Ca2V3O8 in C2/m
functional: DFT-HSE06
lattice constant a: 11.15 Å
length of lattice vector b: 6.168 Å
unit-cell edge length c: 4.859 Å
ρ: 3.850 g/cm³
average nearest-neighbor distance ⟨dNN⟩: 1.909 Å
cell angle beta (conventional cell): 111.3 degrees

GaAl2P3 in Pmm2, Cd_Al center (site 2 of 3), 1 in 8
functional: DFT-r2SCAN
lattice constant a: 3.871 Å
length of lattice vector b: 11.64 Å
unit-cell edge length c: 5.528 Å
⟨dNN⟩ (dopant site, 4-fold coordination): 2.533 Å
relative change in volume per atom: 1.720 %

NbMo3Se8 in P-6m2
functional: r2SCAN+D3(BJ)
lattice constant a: 3.341 Å
unit-cell edge length c: 25.86 Å

BaSrBiAt in R3m
functional: DFT-HSE06
lattice constant a: 5.058 Å
unit-cell edge length c: 24.82 Å